We ran r²SCAN on an aluminum-on-zinc substitution in RuRhZnSn [F-43m] (on 1 of 8 sublattice sites) and found that its lattice parameter along the a axis is 6.195 Å, its avg. dopant–NN distance (8 neighbors) is 2.653 Å and its volume change per atom is -0.016 %.
When a zinc-on-mercury substitution in CdHg3Se3Te [R3m] (on 1 of 12 sublattice sites) is calculated with r²SCAN, the lattice parameter along the a axis is 8.812 Å, the cell length c is 10.82 Å, the avg. dopant–NN distance (4 neighbors) is 2.527 Å and the volume change per atom is -1.566 %.
We ran r²SCAN on Hg substituting for Cd (site 1 of 3) in Cd6S5Se [P-4m2] (1 in 12) and found that its lattice parameter along the a axis is 4.195 Å, its cell length c is 17.77 Å, its avg. dopant–NN distance (4 neighbors) is 2.575 Å and its volume change per atom is 0.244 %.
We ran r²SCAN on B substituting for Al (site 3 of 4) in GaAlP2 [P3m1] (1 in 16) and found that its lattice parameter along the a axis is 3.836 Å, its cell length c is 25.25 Å, its avg. dopant–NN distance (4 neighbors) is 2.102 Å and its volume change per atom is -1.501 %.
When a mercury-on-lithium substitution in NaLi2LaP2 [P-3m1] (on 1 of 18 sublattice sites) is calculated with r²SCAN, the lattice parameter along the a axis is 4.320 Å, the cell length c is 7.175 Å, the avg. dopant–NN distance (7 neighbors) is 2.830 Å and the volume change per atom is 0.659 %.
We ran r²SCAN on HfVGa [I4/mmm] and found that its lattice parameter along the a axis is 3.695 Å and its cell length c is 14.66 Å.
When TiTa4Mn5 [P4/mmm] is calculated with GGA-PBEsol, the lattice parameter along the a axis is 3.013 Å, the cell length c is 15.02 Å, the calculated density is 12.74 g cm⁻³, the avg. NN distance rNN is 2.597 Å and the shortest interatomic distance is 2.586 Å.
When an arsenic-on-aluminum substitution in γ-titanium monoaluminide (As doping level: 4.17%) is calculated with r²SCAN, the lattice parameter along the a axis is 2.811 Å, the cell length c is 4.050 Å, the avg. dopant–NN distance (12 neighbors) is 2.833 Å and the volume change per atom is -0.309 %.